{"formula": "amorphous InGaZnO_x (In/Ga/Zn molar ratio 3/1/2)", "case": "O atom (bonded to 1 In and 3 Zn; 3.89 Å from the defect) at an O vacancy holding one H (charge +1; as H on metal; the missing O was bonded to 2 In and 1 Ga; nearest metals Ga at 1.8 Å, In at 2.2 Å, In at 2.4 Å, Ga at 3.4 Å and Zn at 3.5 Å)", "xc": "r2SCAN meta-GGA", "remark": "not checked against measurements; a learned potential made the glass; without the cell's charged background, about 0.2 eV higher per unit of positive charge; with the core hole its sign may differ", "initial-state O 1s binding-energy shift (relative to its element's mean in the defect-free film) [eV]": 0.36, "initial-state O 1s binding-energy shift (relative to the same atom without the defect) [eV]": 0.21}
{"formula": "HfZrO4", "sg": "#7", "case": "Hf-site Cu (Cu_Hf), polar orthorhombic phase, Hf and Zr in alternate (001) planes, charge -2, spin 1/2, about C1 symmetry, nucleus: Cu with 5 O at 1.99 to 2.21 Å, part of the defect and with the most spin", "xc": "HSE06 hybrid DFT", "remark": "not checked against measurements", "quadrupole coupling eQVzz/h of ⁶³Cu [MHz]": 126, "field-gradient asymmetry η": 0.16}
{"formula": "α-PbO2-structured TiO2 with 1 Ti replaced by La and 1 O replaced by F in a cell of 16 formula units", "case": "lowest arrangement found, stress-free", "xc": "DFT-LDA", "remark": "the same calculation in r2SCAN+rVV10 missed its lab check; the rutile cell is partly reconstructed; the rutile cell can't hold a distortion that may lower it; the α-PbO2-type cell is partly reconstructed; these methods wrongly put other TiO2 phases below rutile; the α-PbO2-type cell's phonons weren't tested", "energy relative to the rutile phase [meV per formula unit]": -53.7}
{"formula": "Si substituting for Cu at the (211) twin boundary in θ-CuAl2", "case": "1.36 solute atoms per nm²", "xc": "LAK + Landauer transport", "remark": "the same calculation in r2SCAN missed its lab check on pure metals' clean boundaries; may include another fault beside the boundary; may not be converged", "specific resistance added to the clean boundary's [fΩ m²]": 0.044, "specific resistance [fΩ m²]": 0.992, "mean electron reflection probability [%]": 48.0, "Landauer conductance per area [×10¹⁵ S/m²]": 0.4842}
{"formula": "reaction Ta(CH3NCH2)* → Ta* + CH3NCH2* on Si-terminated TaSi2(10-12)", "xc": "rev-vdW-DF2", "remark": "this method missed its lab check", "activation barrier from the adsorbed reactant [eV]": 1.80}
{"formula": "clean InAs(110)", "case": "reaction HfCl4 → HfCl3* + Cl* (dissociative adsorption), 1.57 nm² cell", "xc": "r2SCAN+rVV10", "Bader charge of the reacting In atom at the transition state [e]": 1.02, "Bader charge of the reacting As atom at the transition state [e]": -1.05, "Bader charge of the reacting Hf atom at the transition state [e]": 2.25, "Bader charge of the reacting Cl atom at the transition state [e]": -0.66}
{"formula": "W solute atom at the Σ3 (112) symmetric tilt grain boundary about [1-10] in fcc Rh", "case": "one solute atom per 0.71 nm²", "xc": "r2SCAN meta-GGA", "remark": "not checked against measurements", "free-surface segregation energy from a substitutional site in bulk Rh (negative if bound) (solute at its most stable site on either fracture surface) [eV]": -0.23}
{"formula": "Sn-substituted perovskite CaTiO3 (5 Sn on Ti sites per 8 formula units)", "case": "one quasi-random cell, stress-free, space group P1, pseudocubic axes a ≤ b ≤ c", "xc": "PBEsol on r2SCAN+rVV10 geometries", "remark": "not checked against measurements", "mean Born effective charge of Ca along a [e]": 2.40, "mean Born effective charge of Ca along b [e]": 2.47, "mean Born effective charge of Ca along c [e]": 2.46, "mean Born effective charge of Ti along a [e]": 6.06, "mean Born effective charge of Ti along b [e]": 5.53, "mean Born effective charge of Ti along c [e]": 5.88}
{"formula": "HfSi(210) surface reaction Si2H6* → SiH3SiH2* + H* (Si-terminated slab, cell edges b < c < a)", "xc": "harmonic transition-state theory on RPBE//rev-vdW-DF2", "log10 of the forward rate constant in s⁻¹ (200 °C)": 11.5, "log10 of the forward rate constant in s⁻¹ (300 °C)": 11.9, "log10 of the forward rate constant in s⁻¹ (400 °C)": 12.1, "log10 of the backward rate constant in s⁻¹ (300 °C, per site at unit coverages)": 8.7, "log10 of the reaction probability per collision from the gas (300 °C)": -0.3}
{"formula": "Dy-substituted polar orthorhombic HfO2 with Dy on 6.25% of cation sites and 1.56% of the O sites vacant to compensate it", "case": "stress-free, one quasi-random Hf30Dy2O63 cell, uniform polarization reversal with the polar and spacer layers swapping roles", "xc": "r2SCAN+rVV10", "remark": "this method missed its lab check; another path to the same state is lower; real films switch at far lower fields", "intrinsic coercive field from the path's steepest slope (forward) [MV/cm]": 17.2, "intrinsic coercive field from the path's steepest slope (backward) [MV/cm]": 14.8}
{"formula": "amorphous InGaO_x (In/Ga = 3/1)", "case": "O atom (bonded to 4 In; 3.29 Å from the defect) at interstitial H (charge +1; as a hydroxyl; nearest metals In at 2.5 Å, In at 2.6 Å, In at 2.8 Å, In at 2.9 Å and In at 2.9 Å)", "xc": "HSE06 on r2SCAN geometries", "remark": "such values missed their lab check; a learned potential made the glass", "quadrupole coupling C_Q of ¹⁷O [MHz]": 3.42}
{"formula": "a shorted capacitor of polar (Pca21) Hf0.5Zr0.5O2 (111) between Ru(0001) electrodes", "case": "6 cation planes thick, ordered alloy, hcp Ru strained to fit the film, abrupt single-domain model, polarization counted from cubic fluorite, with 1/2 H added for each outermost cation at its top interface, at the top electrode", "xc": "RPBE on r2SCAN+rVV10 geometries", "remark": "the same calculation in r2SCAN+rVV10 missed its lab check; includes any change in the interface's bonding", "change in the electron barrier on polarization switching (pointing away from the electrode minus toward it) [eV]": -0.04}
{"formula": "gaseous MoMeF", "case": "name: fluoro(methyl)molybdenum", "xc": "CCSD(T)//ωB97X-D3(BJ)", "remark": "not checked against measurements; spin-contaminated", "vertical electron affinity [eV]": 0.74}
{"formula": "amorphous InGaZnO4 of low density (5.24 g/cm³)", "case": "H atom (neighbours Ga at 1.65 Å (which has 3 O), Zn at 1.76 Å (3 O); nearest O at 2.56 and 2.62 Å) at an O vacancy holding one H (charge -1; as H on metal; the missing O was bonded to 1 In, 1 Ga and 1 Zn; nearest metals Ga at 1.8 Å, Zn at 2.1 Å, In at 2.3 Å, Zn at 2.9 Å and Zn at 3.2 Å)", "xc": "r2SCAN meta-GGA", "remark": "such values missed their lab check, which had only other elements; a learned potential made the glass; it may ionize in a larger cell; metals trap two of the electrons, and in HSE06 such forms are almost never as stable as charge +1", "quadrupole coupling C_Q of ²H [MHz]": 0.080, "field-gradient asymmetry η": 0.18}
{"formula": "bare Ru(0001) surface", "case": "reaction CCTBA → Co2(CO)5(C6H10)* + CO* (CCTBA = dicobalt hexacarbonyl tert-butylacetylene), 1.01 nm² cell", "xc": "RPBE//r2SCAN+rVV10", "remark": "r2SCAN+rVV10 missed its lab check on barriers; a lower path may exist", "transition-state energy (relative to the separated reactants) [eV]": -2.18}
{"formula": "diamond cubic Si", "sg": "#227", "case": "interstitial vanadium, charge 0, spin 5/2, about Td symmetry, nucleus: V with 10 Si at 2.49 to 2.73 Å, part of the defect and with the most spin", "xc": "HSE06 hybrid DFT", "remark": "transition-metal guests' couplings missed their lab check; the ground state is unsure; the orbital term is left out, and may be large", "isotropic ⁵¹V hyperfine coupling a [MHz]": -46.5, "axial ⁵¹V hyperfine coupling b (A∥ = a + 2b) [MHz]": 0.00}
{"formula": "splitting of chemisorbed CHNH2 into adsorbed CNH2 and a hydrogen adatom on Si-terminated CoSi2(111)", "xc": "r2SCAN+rVV10//rev-vdW-DF2", "remark": "not checked against measurements", "reaction energy (each species adsorbed separately) [eV]": -0.05}
{"formula": "the gas-phase dissociative electron attachment e⁻ + Ru(O2CH)2 → Ru(O2CH) + O2CH⁻", "xc": "r2SCAN-D4//ωB97X-D3(BJ)", "remark": "not checked against measurements", "thermochemical threshold energy at 0 K [eV]": 1.24}
{"formula": "Si0.5Ge0.5(100)-(2×1), with one H on each dimer atom", "case": "etch step (*Ge)2(*SiH)GeH + H2O(g) → (*Ge)(*SiH)GeH(OH) + *GeH (H2O breaking the Ge-Ge back bond), 1.22 nm² cell", "xc": "RPBE//r2SCAN+rVV10", "remark": "not checked against measurements; one random arrangement of the alloy", "adsorption energy before reaction (negative if bound) [eV]": 0.09, "reaction energy (from the separated reactants to the product) [eV]": 1.03}
{"formula": "second transition state in the aqueous cleavage of the Si-C bond of SiF3-CH3 (a cluster model of a low-k organosilicate) by F⁻", "case": "2 further explicit waters, etchant at 1 mol/L, associative path; at this point: Si-O forms, Si-C breaks and H transfer", "xc": "ωB97M-V/SMD//B3LYP-D4", "Si-C Wiberg bond order (bond to the leaving group)": 0.39, "intrinsic atomic orbital charge on the central Si [e]": 1.98, "intrinsic atomic orbital charge on the leaving C [e]": -0.92, "Si-O Wiberg bond order (forming bond)": 0.38}
{"formula": "otherwise H-covered 4H-SiC(11-20)", "case": "reaction H(g) + CH3* → CH4(g) (abstraction by a radical) at a surface Si atom, a neighbouring C bears H, 1.07 nm² cell", "xc": "r2SCAN+rVV10", "remark": "not checked against measurements", "reaction energy (from the separated reactants to the separated products) [eV]": -1.07}
{"formula": "cyclo[C(CH)CCCHCH]* on Si-terminated NiSi2(111)", "xc": "optB88-vdW//rev-vdW-DF2", "remark": "the same calculation in rev-vdW-DF2 missed its lab check", "formation energy (against CH4(g) and H2(g)) [eV]": 8.16}
{"formula": "R-type (parallel) bilayer InSe sliding from the AbbA BccB state to the AbbA CaaC state", "case": "under a vertical pressure of 1 GPa, sites lettered from the bottom, anions in capitals", "xc": "rev-vdW-DF2", "remark": "not checked against measurements", "lattice constant (fixed at the lone layer's) [Å]": 4.035, "change in the electrostatic potential step (vacuum above minus below) [mV]": 23.9, "switchable 2D polarization (half the magnitude of the change in the vertical dipole per area) [pC/m]": 0.106, "2D elastic constant C11 of one layer [N/m]": 51.9, "2D elastic constant C12 of one layer [N/m]": 13.9}
{"formula": "layered hexagonal phase of AlN containing calcium at 8.33% and vanadium at 4.17% of the cation sites, constrained to stay flat", "case": "stress-free, one quasi-random Al42Ca4V2N48 cell", "xc": "r2SCAN+rVV10", "remark": "not checked against measurements", "lattice constant a [Å]": 3.343, "lattice constant c [Å]": 4.224}